optB86b-vdW predicts that neutral Geᵢ in Ge₅Si₂C₉ in Pm (pure-element reservoirs, 32-atom supercell) (remark: doubtful: it includes the strain energy of another functional's geometry) has a defect formation energy of 3.60 eV. DFT-PBEsol gives TlMgO₆I in P312 (remark: without LO-TO splitting) a top optical phonon of 663 cm⁻¹.